DFT results

At the a mean-field microkinetic model on optB88-vdW//rev-vdW-DF2 (worse than guessing on published processes) level, thermal ALD of NbSi2 on Si-terminated NbSi2(10-12) using Nb(N(CH3)2)5 followed by SiHCl3 and then H2 (doses: 10 Pa for 2 s then 100 Pa for 10 s then 100 Pa for 10 s, with 5 s purges) (remark: this model missed its lab check; growth from the precursor alone may be false; the model has no sink for the precursor's carbon, so any that stays limits growth; saturation is unsure, as dense layers rebuild the surface; etching, with solid C favoured; that may be false, as this functional puts deposition too far uphill) shows a net Nb loading per cycle at T = 300 °C of -0.15 atoms/nm² and a net Si loading per cycle at T = 300 °C of -0.31 atoms/nm².